monoclinic zirconium oxide in P2$_1$/c, tantalum at the zirconium position next to yttrium at the zirconium position, charge +1, spin 1/2, about C1 symmetry, nucleus: O with 2 Zr at 2.17 to 2.19 Å and 1 Y at 2.36 Å, with the most spin by HSE06 -> principal component of A(¹⁷O) with the smallest absolute value 78.3 MHz, ¹⁷O A-tensor eigenvalue of intermediate magnitude 79.0 MHz, ¹⁷O A-tensor eigenvalue of largest magnitude -287 MHz, core-polarization contribution to the ¹⁷O isotropic hyperfine coupling constant 103 MHz
amorphous Ga-Zn oxide (Ga:Zn = 5:1), O atom (neighbours Ga at 1.78 Å (which has 4 O), Ga at 1.82 Å (4 O); 2.51 Å from the defect) at an O vacancy with two H 3.8 and 4.0 Å away (charge +1; as unbonded H and H on metal; the missing O was bonded to 3 Ga; the metals nearest to the vacant site are Ga at 1.7 Å, Ga at 2.1 Å, Ga at 2.5 Å, Ga at 3.0 Å and Ga at 3.4 Å) by LAK on r²SCAN geometries (remark: a learned potential made the glass; this form is never the stable one in HSE06) -> N$_s$↑ − N$_s$↓ in the atom's PAW sphere 0.002 electrons, l = 1 projected spin population in the atom's PAW augmentation sphere 0.070 electrons
amorphous 4:1:1 indium-gallium-zinc oxide, In atom (bonded to 5 O; to 6 O without the defect; 2.41 Å from the defect) at an O vacancy (charge 0; the missing O was bonded to 2 In, 1 Ga and 1 Zn; nearest metals Zn at 1.7 Å, Ga at 2.0 Å, In at 2.4 Å, In at 2.6 Å and Ga at 3.2 Å) by r2SCAN (remark: not checked against measurements; a learned potential made the glass; with the core hole its sign may differ) -> ΔE$_B$(In 1s, initial state) with respect to the pristine-film In average 0.48 eV, defect-induced initial-state shift in the In 1s binding energy of the same atom 0.42 eV
wurtzite AlN in P63mc, Mg on Al's site next to Y on Al's site, charge 0, spin 1/2, about Cs symmetry by DD-PBE0 on HSE06 geometries -> total aluminum spin population 0.00 electrons, total magnesium spin population 0.00 electrons, total nitrogen spin population 0.95 electrons, total yttrium spin population 0.05 electrons